Computed values

Calculations on P at the N position (P$_\text{N}$) in wurtzite AlN [P6$_3$mc] (charge +4, atom: P with 2 N at 1.76 to 1.88 Å and 4 Al at 2.16 to 2.57 Å, part of the defect) with HSE06 ΔSCF on r²SCAN geometries (remark: such values missed their lab check, which had only other elements; metastable, as the same atoms form a lower defect; an unsure alignment) yield a P 2p binding energy minus that of phosphorus substituting for aluminum in charge state +2 of -1.90 eV.